Formula  Space group  Case  Functional  Calculated energy gap between occupied and unoccupied states [eV]  Total magnetization of the cell [Bohr magnetons]  Highest spin moment of any atom [Bohr magnetons]
Ba2LaCu5S6  C2/m  N substituting for S (3-fold site), 1 in 12  HISS  0.977  1  0.313